DFT results

Calculations on GeSiO4 (P21) (+0.8% uniaxial strain along [001]) with PBEsol yield an a of 4.999 Å, a lattice parameter b of 5.036 Å, a unit cell dimension c of 7.089 Å, a crystal density of 3.065 g/cc, a shortest Si–X distance (X in the first shell) of 1.619 Å and a longest Si–neighbour distance in the first coordination sphere of 1.631 Å.

With PET-OMAD-S (machine-learned potential), we obtain for cubic ZnTiIr2 (Fm-3m) (remark: without LO-TO splitting) a highest-frequency Γ mode without LO–TO splitting of 246 1/cm.

Calculations on Ba2H3NO6 (P-62m) (+1% uniaxial strain along [0001]) with PBEsol (remark: without LO-TO splitting) yield a highest-frequency Γ mode without LO–TO splitting of 3667 1/cm.

Calculations on trigonal BeZnO2 (P3m1) with PBE yield a low-frequency dielectric constant of 10.3.

Calculations on trigonal WTaTe4 (P-3m1) with rVV10 (remark: without LO-TO splitting) yield a highest-frequency Γ mode without LO–TO splitting of 222 1/cm.

Calculations on tetragonal ZrMoN2 (P4/mmm) with PET-OMAD-S (machine-learned potential) yield a B0 of 288 GPa.

With PET-OMat-S (machine-learned potential), we obtain for hexagonal bismuth antimonide (P63mc) a volume of 41.4 Å3/atom.

With r2SCAN, we obtain for rhombohedral KScPBr (R3m) a theoretical smallest valence-to-conduction band gap at the same k-point of 2.498 eV.

With RPBE, we obtain for tetragonal LaYAl2O6 (I-42m) (under uniaxial strain of +1% in the [001] direction) a theoretical smallest valence-to-conduction band gap at the same k-point of 3.685 eV.

Calculations on Sr2HfTiO6 (P4mm) with PBEsol yield a formation energy from the elements of -3.38 eV atom⁻¹.

With PBEsol, we obtain for rhombohedral Cd4SSeTe2 (R3m) a volume of 30.2 Å3/atom.

Calculations on trigonal GdYO3 (P3m1) with PBEsol yield a mh* (harmonic average over directions) of 0.962 m_0 and a highest spin magnetic moment among all atomic sites of 6.774 μB.

With PBE, we obtain for rutile niobium(IV) oxide (P42/mnm) (remark: doubtful: it includes the strain energy of another functional's geometry) a formation energy from the elements of -2.55 eV atom⁻¹. When it is measured, the formation enthalpy is -797 kJ/mol, or -2.75 eV/atom (rutile type).

Calculations on tetragonal hafnium(IV) oxide (P42/mnm) (constrained to the TiO2 lattice) with PBEsol yield a mean nearest-neighbor separation of 1.944 Å and an avg. NN distance at the Hf site (6 neighbors) of 1.957 Å.

With revPBE, we obtain for tetragonal argentic fluoride (P42/mnm) (remark: doubtful: it includes the strain energy of another functional's geometry) an energy per atom referenced to the P21/c structure of 23.55 meV atom⁻¹.

With GFN1-xTB (tight binding), we obtain for trigonal Ga4N3As (P3m1) (under uniaxial strain of +3% in the [1-100] direction) an E(ε) − E(0) of 4.156 meV atom⁻¹ and an applied uniaxial stress (σ > 0 for tension) of 2.894 GPa.